compound	case	method	remark	maximum depth d_max of Ar below the topmost host atom (negative above it) [Å]	r_min(projectile–Cl) over the trajectory [Å]	r_min(projectile–Si) over the trajectory [Å]	max. recoil KE of any Si slab atom [eV]	max. recoil KE of any Cl slab atom [eV]
initially adsorbate-free p(2×2) asymmetric-dimer Si(100) slab with Cl added at an areal density of 10.2 nm⁻²	one impact of a neutral 50 eV Ar atom, incident along the normal, aimed at a point 0.1 Å from the highest atom, which is Cl, on a line that passes 0.10 Å from Cl 1.0 Å above the top and 1.68 Å from Si at the top, slab at 0 K	r²SCAN molecular dynamics	one trajectory, not a mean	-1.70	1.38	2.62	11.90	44.42